Simulation summary

At the DFT-HSE06 level, C₅H₅AlBr₃N in P2₁/c shows a theoretical band-gap energy of 4.72 eV.
At the DFT-HSE06 level, Ag₂TcO₂F₄ in C2/m shows a theoretical band-gap energy of 1.86 eV.
At the DFT-HSE06 level, PdTi₂S₄ in Fd3̄m shows a theoretical band-gap energy of 0.00 eV.
At the DFT-HSE06 level, Ba₆Bi₂NSe in P2₁/c shows a theoretical band-gap energy of 0.00 eV.
At the DFT-r2SCAN level, Rh₃PtSn₄ in Pm shows a theoretical band-gap energy of 0.00 eV.
At the DFT-HSE06 level, K₂SnTe₃O₁₂ in R3̄m shows a theoretical band-gap energy of 2.87 eV.
At the DFT-r2SCAN level, ordered La₇In₀.₅Al₀.₅ in P4/mmm shows a theoretical band-gap energy of 0.00 eV.
At the DFT-r2SCAN level, AmCm(PO₄)₂ in I4̄m2 shows a theoretical band-gap energy of 0.64 eV.